## manganese aluminum (Pm-3m, No. 221), +1.6% equibiaxial strain in (110)
r2SCAN meta-GGA results
net spin moment: 1.67 μB/atom

## CaMnCr4Se8 (F-43m, No. 216), uniaxial [111] strain of +1%
HLE16 results
net spin moment: 1.21 μB/atom

## CuMg2As2O8 (P-1, No. 2)
r²SCAN+rVV10 results
net spin moment: 0.08 μB/atom

## Ta2MnVPt4 (Cmmm)
PBEsol+SOC results
net spin moment: 0.28 μB/atom

## GeCu2O4 (Fddd)
DFT-LDA results
net spin moment: 0.00 μB/atom

## NbReSSe3 (P3m1, No. 156)
r²SCAN+D3(BJ)+SOC results
net spin moment: 0.09 μB/atom

## FeIr7 (Fm-3m, No. 225)
mBEEF results
remark: not the ground state
net spin moment: 0.54 μB/atom

## BaRhSbO6 (P312)
DFT (PBEsol) results
net spin moment: 0.22 μB/atom